DFT results

[r2SCAN+rVV10//rev-vdW-DF2] reaction WBr5(g) + 5/2 H2(g) → W(s) + 5 HBr(g) (remark: this method missed its lab check, putting depositions too far uphill): electronic energy change of the reaction, ΔE = 0.99 eV, ΔrG at 200 °C, pi = 1 bar for every gas = -0.12 eV, ΔrG at 300 °C, pi = 1 bar for every gas = -0.34 eV, ΔrG at 400 °C, pi = 1 bar for every gas = -0.55 eV
[DFT (PBEsol)] Ge at the Σ11 (113)[1-10] symmetric tilt grain boundary of fcc Rh, one solute atom per 0.84 nm² (remark: only its sign in r2SCAN was checked against measurements): solute-induced change in the work of separation per solute atom in the Rice-Wang model, lowest-energy site on either fracture surface (negative = embrittling) = -1.11 eV
[rev-vdW-DF2] AlH(CH3) adsorbed on Cl-precovered (5.6 nm⁻²) Al-terminated RuAl(100), 1.07 nm² cell (remark: the search may have missed a lower arrangement of the layer): net charge of the adsorbed species by Bader analysis = 0.58 e, change in surface work function after adsorption = -0.34 eV, upper end of the adsorbate's harmonic vibrational spectrum = 3008 cm⁻¹
[ωB97M-V//ωB97X-D3(BJ)] the product complex of the gas-phase ligand exchange Ta(CH3)3Cl2 + AlCl3 → Ta(CH3)2Cl3 + Al(CH3)Cl2, singlet (remark: not checked against measurements): ΔH_298 with respect to the isolated reactants = -83.6 kJ mol⁻¹
[HSE06 hybrid DFT] carbon (C) (space group No. 227), Be_C–V_C pair, charge -2, spin 1, about C3v symmetry, nucleus: C with 3 C at 1.51 to 1.53 Å and 1 Be at 1.73 Å, 2.96 Å from the atom with the most spin, mean of 3 alike: isotropic ¹³C hyperfine coupling constant = 16.5 MHz, dipolar ¹³C hyperfine coupling constant T (A∥ = a_iso + 2T) = 3.22 MHz, spin density integrated over the atom's Voronoi cell = 0.051 electrons, PAW-sphere s spin population of the atom = 0.005 electrons, p-orbital spin population in the atom's PAW sphere = 0.034 electrons
[r2SCAN+rVV10] bare TiN(100), surface Ti atom (bonded to 5 N, and to N of the adsorbate; 0.2 Å above the adsorbate-free surface's top heavy atom) beside the adsorbed product of the step Zr(NEtMe)4 → Zr(NEtMe)3* + NEtMe*, coverage 0.86 per nm² (remark: the product may have lower forms): shortest Ti–N bond = 2.11 Å, longest Ti-N bond distance = 2.30 Å, r(Ti_surf–N_ads) = 1.98 Å
[r2SCAN meta-GGA] gallium zinc oxide (amorphous, 1 Ga per 2 Zn), O atom (bonded to 1 Ga and 3 Zn; 3.07 Å from the defect) at an O vacancy holding one H (charge -1; as H on metal; the missing O was bonded to 4 Zn; nearest metals Zn at 1.7 Å, Zn at 2.0 Å, Zn at 2.3 Å, Zn at 2.7 Å and Zn at 3.3 Å) (remark: not checked against measurements; a learned potential made the glass; it may ionize in a larger cell; metals trap two of the electrons, and in HSE06 such forms are almost never as stable as charge +1; includes a lasting rearrangement of the glass; without the cell's charged background, about 0.2 eV higher per unit of positive charge; with the core hole its sign may differ): initial-state O 1s core-level binding energy shift relative to the O average in the defect-free film = 0.08 eV, initial-state ΔBE(O 1s) vs. the same atom without the defect = -0.08 eV
[RPBE] asymmetric (2 -3 5)/(-1 0 -1) boundary between MnP-type NiSi grains misoriented by 104° with oxygen in interstitial boundary sites, site ranked 3 of 156 from the most stable by a learned potential, 0.79 solute atoms per nm² (remark: not checked against measurements; the solute changed the boundary's structure; may depend on the cell's size): ΔE_seg relative to the lowest-energy bulk site in NiSi (negative values favor segregation) = -1.80 eV
[DD-r2SCAN] β-silicon nitride, P_Si–P_Si pair, net spin 1 μB at charge +1 and 0 μB at charge 0, in a metastable form at charge +1 (remark: it has rearranged away from the named sites; one charge is never the lowest (negative U)): mass-weighted displacement ΔQ between charge states +1 and 0 = 2.16 amu^½ Å, largest shift in atomic position between the relaxed +1 and 0 charge states = 0.36 Å
[harmonic transition-state theory on rev-vdW-DF2] reaction Ru(PhEt)* + O* → Ru* + cyclo[C(CH2CH3)CH(O)CHCHCHCH]* on Ru(10-11), PhEt: ethylbenzene (remark: this method missed its lab check on barriers; the saddle is only one stage's, and another may be higher; DFT didn't follow the whole path): base-10 logarithm of the per-site forward rate constant in s⁻¹ at 200 °C and unit coverages = -12.6, base-10 logarithm of the per-site forward rate constant in s⁻¹ at 300 °C and unit coverages = -8.3, base-10 logarithm of the per-site forward rate constant in s⁻¹ at 400 °C and unit coverages = -5.2, log10 of the reverse rate coefficient in s⁻¹ per surface site at 300 °C, for unit coverages of the reacting species = -0.6
[r2SCAN+rVV10] rock-salt PbSe (space group Fm-3m), interstitial Mo: Bader charge on Mo for defect charge state q = +4 = 1.11 e, Bader charge on Mo for defect charge state q = +3 = 1.00 e, Bader charge on Mo for defect charge state q = +2 = 0.89 e
[PBEsol (partly with r2SCAN force constants) + T-matrix and Boltzmann transport] zinc telluride (ZnTe) (space group No. 216), vacancy on the Zn sublattice, charge -2, no free-carrier scattering, 1e20 defects/cm³ (remark: the same calculation in r2SCAN missed its lab check on dopants that give free carriers; the defect's scattering is probably a little low; a lower structure may have been missed; this charge state may not be the stable one): ⟨τph-def⁻¹⟩ at 0.5 THz = 0.39 ns⁻¹, ⟨τph-def⁻¹⟩ at 1 THz = 9.1 ns⁻¹, ⟨τph-def⁻¹⟩ at 1.5 THz = 38 ns⁻¹, ⟨τph-def⁻¹⟩ at 2 THz = 49 ns⁻¹
[RPBE on r2SCAN+rVV10 geometries] polar Pca2_1 Hf0.5Zr0.5O2(001) slab between the (111) faces of two molybdenum electrodes shorted together, 8 cation planes thick, ordered alloy, bcc Mo strained to fit the film, abrupt single-domain model, polarization counted from cubic fluorite (remark: not checked against measurements; the electrode is strained by up to 6.3%; an electrode reconstructed): E⊥ in the film (normal to the film plane, negative if opposing P) = 6.0 MV/cm
[HSE06 on r2SCAN geometries] rutile GeO2 (P42/mnm) with H on 2.08% of the O sites (1.5×10²¹ cm⁻³), periodic array of neutral dopants, at the undoped r2SCAN lattice, no spin-orbit coupling (remark: this method missed its lab check; the Fermi level is uncertain): EF − EV = 4.803 eV, shift of the absorption edge to higher energy = 1.323 eV
[HSE06 on r2SCAN geometries] indium zinc oxide (amorphous, 2 In per 1 Zn), O atom (neighbours In at 2.06 Å (which has 5 O), In at 2.12 Å (5 O), In at 2.20 Å (6 O); 2.85 Å from the defect) at interstitial H (charge -1; as H on metal; nearest metals In at 2.0 Å, In at 2.1 Å, In at 2.8 Å, In at 3.0 Å and Zn at 3.0 Å) (remark: such values missed their lab check; a learned potential made the glass; usually not the lowest form at this charge; includes a lasting rearrangement of the glass): ¹⁷O quadrupole coupling constant (C_Q) = 4.95 MHz, η (EFG) = 0.26
[PBEsol on HSE06 geometries] amorphous HfO2 on amorphous InGaZn4O7, Al on Zn's site with added H (charge +2; 3.6 Å into the amorphous InGaZn4O7 from the interface; nearest its centre are Al at 1.4 Å, H at 1.4 Å and O at 1.7 Å) in a stack (remark: atoms' shifts narrowly missed their lab check; one small model of the interface): defect-induced initial-state O 1s CLS of a single atom at 1.7 Å from the centre of the defect = 0.88 eV, defect-induced initial-state O 1s CLS of a single atom at 1.9 Å from the centre of the defect = 0.29 eV, defect-induced initial-state O 1s binding-energy shift for one atom 2.0 Å from the defect center (lower-valued of 2 site types at that distance) = 0.14 eV, defect-induced O 1s core-level binding energy shift (initial-state approximation, single atom at 2.0 Å from the defect centre, higher-valued of 2 groups there) = 1.53 eV, defect-induced initial-state In 3d CLS of a single atom at 2.5 Å from the centre of the defect = 0.65 eV, defect-induced initial-state O 1s CLS of a single atom at 2.6 Å from the centre of the defect = 0.36 eV